{"formula": "IrO3F", "sg": "P-1", "xc": "r²SCAN+rVV10", "cell volume per atom [Å^3/atom]": 12.4}
{"formula": "In2Al", "sg": "P-3", "xc": "DFT (r2SCAN)", "cell volume per atom [Å^3/atom]": 23.2}